Within HSE06 hybrid DFT, a substitutional La impurity at the Zr site next to a substitutional N impurity at the O site (La$_\text{Zr}$–N$_\text{O}$) in monoclinic zirconium oxide (charge +1, spin 1/2, on the O site with 3 Zr at a mean 2.09 Å, about C1 symmetry, nucleus: Zr with 7 O at 2.06 to 2.33 Å, 3.22 Å from the atom with the most spin) (remark: the isotropic part is numerically unsure by about 3 MHz; the isotropic part lacks core polarization) is found to have a ⁹¹Zr isotropic hyperfine coupling constant of -12.9 MHz.

Within HSE06 hybrid DFT, Mn on Hf's site in HfZrO4 (Pc) (polar orthorhombic phase, Hf and Zr in alternate (001) planes, charge -2, spin 5/2, about C1 symmetry, nucleus: Zr with 7 O at 2.06 to 2.26 Å, 3.43 Å from the atom with the most spin) (remark: hardly checked against measurements for such a metal; the isotropic part is numerically unsure by about 3 MHz; the isotropic part lacks core polarization) is found to have a ⁹¹Zr isotropic hyperfine coupling constant of -0.28 MHz.